{"compound": "monoclinic HfO₂", "system": "Sn-Y pair (Sn_Hf–Y_Hf), charge 0, spin 1/2, about C1 symmetry, nucleus: Hf with 7 O at 2.00 to 2.32 Å, 2.16 Å from the atom with the most spin", "method": "hybrid DFT (HSE06)", "net unpaired spin inside the atomic Voronoi polyhedron [electrons]": -0.015, "spin-up minus spin-down s occupation in the atom's PAW sphere [electrons]": -0.001, "spin-up minus spin-down p occupation in the atom's PAW sphere [electrons]": -0.001, "atomic d spin population ρd (PAW sphere) [electrons]": -0.015}